First-principles data

formula  symmetry  system  theory  result
CsNaZrF6  F-43m  temperature: 300  Boltzmann equation in PET-MAD, on a structure that the potential relaxed and DFT didn't  relative weight of the Wigner coherence term in κ_lat at room temperature (BTE with an ML interatomic potential) 14 %; four-phonon scattering fraction for heat-carrying phonons at room temperature (BTE, MLIP) 24 %; phonon mean free path at 50% cumulative lattice thermal conductivity at room temperature (BTE, machine-learning potential) 25.0 nm
Ba2CdP2  Cmc21  temperature: 300  Boltzmann equation in PET-MAD, on a structure that the potential relaxed and DFT didn't  relative weight of the Wigner coherence term in κ_lat at room temperature (BTE with an ML interatomic potential) 6 %; four-phonon scattering fraction for heat-carrying phonons at room temperature (BTE, MLIP) 10 %; phonon mean free path at 50% cumulative lattice thermal conductivity at room temperature (BTE, machine-learning potential) 22.6 nm
Ba3LaCu8P15  C2/c  temperature: 300  Boltzmann equation in PET-MAD, on a structure that the potential relaxed and DFT didn't  relative weight of the Wigner coherence term in κ_lat at room temperature (BTE with an ML interatomic potential) 12 %; four-phonon scattering fraction for heat-carrying phonons at room temperature (BTE, MLIP) 10 %; phonon mean free path at 50% cumulative lattice thermal conductivity at room temperature (BTE, machine-learning potential) 55.3 nm
Na4UO5  I4/m  temperature: 300  Boltzmann equation in PET-OMat, on a structure that the potential relaxed and DFT didn't  relative weight of the Wigner coherence term in κ_lat at room temperature (BTE with an ML interatomic potential) 7 %; four-phonon scattering fraction for heat-carrying phonons at room temperature (BTE, MLIP) 11 %; phonon mean free path at 50% cumulative lattice thermal conductivity at room temperature (BTE, machine-learning potential) 40.2 nm
CaBe2As2  P-3m1  temperature: 300, grain: 50  Boltzmann equation in PET-MAD, on a structure that the potential relaxed and DFT didn't  relative weight of the Wigner coherence term in κ_lat at room temperature (BTE with an ML interatomic potential) 1 %; four-phonon scattering fraction for heat-carrying phonons at room temperature (BTE, MLIP) 15 %; phonon mean free path at 50% cumulative lattice thermal conductivity at room temperature (BTE, machine-learning potential) 46.6 nm; average lattice thermal conductivity at room temperature for a grain size of 50 nm (BTE, machine-learning potential) 11.58 W/mK
Hg2Pd3O8  R-3m  temperature: 300  Boltzmann equation in PET-MAD, on a structure that the potential relaxed and DFT didn't  relative weight of the Wigner coherence term in κ_lat at room temperature (BTE with an ML interatomic potential) 5 %; four-phonon scattering fraction for heat-carrying phonons at room temperature (BTE, MLIP) 7 %; phonon mean free path at 50% cumulative lattice thermal conductivity at room temperature (BTE, machine-learning potential) 19.8 nm
RbCaBr3  Pnma  temperature: 300  Boltzmann equation in PET-MAD, on a structure that the potential relaxed and DFT didn't  relative weight of the Wigner coherence term in κ_lat at room temperature (BTE with an ML interatomic potential) 30 %; four-phonon scattering fraction for heat-carrying phonons at room temperature (BTE, MLIP) 21 %; phonon mean free path at 50% cumulative lattice thermal conductivity at room temperature (BTE, machine-learning potential) 2.8 nm
CaGa2As2  R-3m  temperature: 300, grain: 50  Boltzmann equation in PET-MAD, on a structure that the potential relaxed and DFT didn't  relative weight of the Wigner coherence term in κ_lat at room temperature (BTE with an ML interatomic potential) 2 %; four-phonon scattering fraction for heat-carrying phonons at room temperature (BTE, MLIP) 7 %; phonon mean free path at 50% cumulative lattice thermal conductivity at room temperature (BTE, machine-learning potential) 26.8 nm; average lattice thermal conductivity at room temperature for a grain size of 50 nm (BTE, machine-learning potential) 4.31 W/mK
dolomite-type SrSn(BO3)2  -  temperature: 300  Boltzmann equation in PET-MAD, on a structure that the potential relaxed and DFT didn't  relative weight of the Wigner coherence term in κ_lat at room temperature (BTE with an ML interatomic potential) 5 %; four-phonon scattering fraction for heat-carrying phonons at room temperature (BTE, MLIP) 9 %; phonon mean free path at 50% cumulative lattice thermal conductivity at room temperature (BTE, machine-learning potential) 33.3 nm
Cs2SnTe5  I4/mcm  temperature: 300  Boltzmann equation in PET-MAD, on a structure that the potential relaxed and DFT didn't  relative weight of the Wigner coherence term in κ_lat at room temperature (BTE with an ML interatomic potential) 25 %; four-phonon scattering fraction for heat-carrying phonons at room temperature (BTE, MLIP) 14 %; phonon mean free path at 50% cumulative lattice thermal conductivity at room temperature (BTE, machine-learning potential) 5.3 nm
SrMgGe2O6  C2/c  temperature: 300  Boltzmann equation in PET-MAD, on a structure that the potential relaxed and DFT didn't  relative weight of the Wigner coherence term in κ_lat at room temperature (BTE with an ML interatomic potential) 10 %; four-phonon scattering fraction for heat-carrying phonons at room temperature (BTE, MLIP) 6 %; phonon mean free path at 50% cumulative lattice thermal conductivity at room temperature (BTE, machine-learning potential) 24.3 nm
La6MoO12  R-3  temperature: 300  Boltzmann equation in PET-MAD, on a structure that the potential relaxed and DFT didn't  relative weight of the Wigner coherence term in κ_lat at room temperature (BTE with an ML interatomic potential) 22 %; four-phonon scattering fraction for heat-carrying phonons at room temperature (BTE, MLIP) 5 %; phonon mean free path at 50% cumulative lattice thermal conductivity at room temperature (BTE, machine-learning potential) 28.8 nm
KBaAlF6  P3m1  temperature: 300  Boltzmann equation in PET-MAD, on a structure that the potential relaxed and DFT didn't  relative weight of the Wigner coherence term in κ_lat at room temperature (BTE with an ML interatomic potential) 10 %; four-phonon scattering fraction for heat-carrying phonons at room temperature (BTE, MLIP) 13 %; phonon mean free path at 50% cumulative lattice thermal conductivity at room temperature (BTE, machine-learning potential) 7.8 nm
CuZn2GaS4  Pmn21  temperature: 300  Boltzmann equation in PET-MAD, on a structure that the potential relaxed and DFT didn't  relative weight of the Wigner coherence term in κ_lat at room temperature (BTE with an ML interatomic potential) 1 %; four-phonon scattering fraction for heat-carrying phonons at room temperature (BTE, MLIP) 17 %; phonon mean free path at 50% cumulative lattice thermal conductivity at room temperature (BTE, machine-learning potential) 202.9 nm
CuGaO2  R-3m  temperature: 300, grain: 20  Boltzmann equation in PET-MAD, on a structure that the potential relaxed and DFT didn't  relative weight of the Wigner coherence term in κ_lat at room temperature (BTE with an ML interatomic potential) 1 %; four-phonon scattering fraction for heat-carrying phonons at room temperature (BTE, MLIP) 17 %; phonon mean free path at 50% cumulative lattice thermal conductivity at room temperature (BTE, machine-learning potential) 90.5 nm; average lattice thermal conductivity at room temperature for a grain size of 20 nm (BTE, machine-learning potential) 7.49 W/mK
CaB8O6  P-3  temperature: 300  Boltzmann equation in PET-MAD, on a structure that the potential relaxed and DFT didn't  relative weight of the Wigner coherence term in κ_lat at room temperature (BTE with an ML interatomic potential) 6 %; four-phonon scattering fraction for heat-carrying phonons at room temperature (BTE, MLIP) 10 %; phonon mean free path at 50% cumulative lattice thermal conductivity at room temperature (BTE, machine-learning potential) 21.0 nm
Sr3Co(CN)3  P63/m  temperature: 300  Boltzmann equation in PET-OMat, on a structure that the potential relaxed and DFT didn't  relative weight of the Wigner coherence term in κ_lat at room temperature (BTE with an ML interatomic potential) 20 %; four-phonon scattering fraction for heat-carrying phonons at room temperature (BTE, MLIP) 29 %; phonon mean free path at 50% cumulative lattice thermal conductivity at room temperature (BTE, machine-learning potential) 13.8 nm
Cs2NbAsO2  Cmc21  temperature: 300  Boltzmann equation in PET-MAD, on a structure that the potential relaxed and DFT didn't  relative weight of the Wigner coherence term in κ_lat at room temperature (BTE with an ML interatomic potential) 29 %; four-phonon scattering fraction for heat-carrying phonons at room temperature (BTE, MLIP) 26 %; phonon mean free path at 50% cumulative lattice thermal conductivity at room temperature (BTE, machine-learning potential) 3.3 nm
La2O2(SO4)  C2/c  temperature: 300  Boltzmann equation in PET-MAD, on a structure that the potential relaxed and DFT didn't  relative weight of the Wigner coherence term in κ_lat at room temperature (BTE with an ML interatomic potential) 13 %; four-phonon scattering fraction for heat-carrying phonons at room temperature (BTE, MLIP) 14 %; phonon mean free path at 50% cumulative lattice thermal conductivity at room temperature (BTE, machine-learning potential) 9.3 nm
BaCaZn2Sb2  P63/mmc  temperature: 300  Boltzmann equation in PET-MAD, on a structure that the potential relaxed and DFT didn't  relative weight of the Wigner coherence term in κ_lat at room temperature (BTE with an ML interatomic potential) 7 %; four-phonon scattering fraction for heat-carrying phonons at room temperature (BTE, MLIP) 8 %; phonon mean free path at 50% cumulative lattice thermal conductivity at room temperature (BTE, machine-learning potential) 14.7 nm
Na2Zn2O3  C2/m  temperature: 300  Boltzmann equation in PET-MAD, on a structure that the potential relaxed and DFT didn't  relative weight of the Wigner coherence term in κ_lat at room temperature (BTE with an ML interatomic potential) 6 %; four-phonon scattering fraction for heat-carrying phonons at room temperature (BTE, MLIP) 9 %; phonon mean free path at 50% cumulative lattice thermal conductivity at room temperature (BTE, machine-learning potential) 14.3 nm
TlLaSe2  P63/mmc  temperature: 300  Boltzmann equation in PET-MAD, on a structure that the potential relaxed and DFT didn't  relative weight of the Wigner coherence term in κ_lat at room temperature (BTE with an ML interatomic potential) 7 %; four-phonon scattering fraction for heat-carrying phonons at room temperature (BTE, MLIP) 20 %; phonon mean free path at 50% cumulative lattice thermal conductivity at room temperature (BTE, machine-learning potential) 5.1 nm
Cs2RbSbO3  P213  temperature: 300  Boltzmann equation in PET-MAD, on a structure that the potential relaxed and DFT didn't  relative weight of the Wigner coherence term in κ_lat at room temperature (BTE with an ML interatomic potential) 35 %; four-phonon scattering fraction for heat-carrying phonons at room temperature (BTE, MLIP) 20 %; phonon mean free path at 50% cumulative lattice thermal conductivity at room temperature (BTE, machine-learning potential) 14.6 nm
BaTe2O5  P212121  temperature: 300  Boltzmann equation in PET-MAD, on a structure that the potential relaxed and DFT didn't  relative weight of the Wigner coherence term in κ_lat at room temperature (BTE with an ML interatomic potential) 40 %; four-phonon scattering fraction for heat-carrying phonons at room temperature (BTE, MLIP) 11 %; phonon mean free path at 50% cumulative lattice thermal conductivity at room temperature (BTE, machine-learning potential) 4.1 nm
YInTe3  R3m  temperature: 300  Boltzmann equation in PET-MAD, on a structure that the potential relaxed and DFT didn't  relative weight of the Wigner coherence term in κ_lat at room temperature (BTE with an ML interatomic potential) 1 %; four-phonon scattering fraction for heat-carrying phonons at room temperature (BTE, MLIP) 10 %; phonon mean free path at 50% cumulative lattice thermal conductivity at room temperature (BTE, machine-learning potential) 46.7 nm
Li2GeS3  Cmc21  temperature: 300  Boltzmann equation in PET-MAD, on a structure that the potential relaxed and DFT didn't  relative weight of the Wigner coherence term in κ_lat at room temperature (BTE with an ML interatomic potential) 3 %; four-phonon scattering fraction for heat-carrying phonons at room temperature (BTE, MLIP) 14 %; phonon mean free path at 50% cumulative lattice thermal conductivity at room temperature (BTE, machine-learning potential) 43.1 nm
Na2AgAuO2  Fmmm  temperature: 300  Boltzmann equation in PET-MAD, on a structure that the potential relaxed and DFT didn't  relative weight of the Wigner coherence term in κ_lat at room temperature (BTE with an ML interatomic potential) 4 %; four-phonon scattering fraction for heat-carrying phonons at room temperature (BTE, MLIP) 12 %; phonon mean free path at 50% cumulative lattice thermal conductivity at room temperature (BTE, machine-learning potential) 29.3 nm
Cs2BaP6  P6/mmm  temperature: 300  Boltzmann equation in PET-MAD, on a structure that the potential relaxed and DFT didn't  relative weight of the Wigner coherence term in κ_lat at room temperature (BTE with an ML interatomic potential) 10 %; four-phonon scattering fraction for heat-carrying phonons at room temperature (BTE, MLIP) 28 %; phonon mean free path at 50% cumulative lattice thermal conductivity at room temperature (BTE, machine-learning potential) 9.5 nm
Cu2BeTiSe4  P-42m  temperature: 300  Boltzmann equation in PET-MAD, on a structure that the potential relaxed and DFT didn't  relative weight of the Wigner coherence term in κ_lat at room temperature (BTE with an ML interatomic potential) 1 %; four-phonon scattering fraction for heat-carrying phonons at room temperature (BTE, MLIP) 12 %; phonon mean free path at 50% cumulative lattice thermal conductivity at room temperature (BTE, machine-learning potential) 79.3 nm
Sr5Cd2Se7  C2/m  temperature: 300  Boltzmann equation in PET-MAD, on a structure that the potential relaxed and DFT didn't  relative weight of the Wigner coherence term in κ_lat at room temperature (BTE with an ML interatomic potential) 34 %; phonon mean free path at 50% cumulative lattice thermal conductivity at room temperature (BTE, machine-learning potential) 4.3 nm
Rb2S3  Cmc21  temperature: 300  Boltzmann equation in PET-MAD, on a structure that the potential relaxed and DFT didn't  relative weight of the Wigner coherence term in κ_lat at room temperature (BTE with an ML interatomic potential) 15 %; four-phonon scattering fraction for heat-carrying phonons at room temperature (BTE, MLIP) 11 %; phonon mean free path at 50% cumulative lattice thermal conductivity at room temperature (BTE, machine-learning potential) 12.6 nm
beta-TaON  P21/c  temperature: 300  Boltzmann equation in PET-MAD, on a structure that the potential relaxed and DFT didn't  relative weight of the Wigner coherence term in κ_lat at room temperature (BTE with an ML interatomic potential) 1 %; four-phonon scattering fraction for heat-carrying phonons at room temperature (BTE, MLIP) 2 %; phonon mean free path at 50% cumulative lattice thermal conductivity at room temperature (BTE, machine-learning potential) 55.6 nm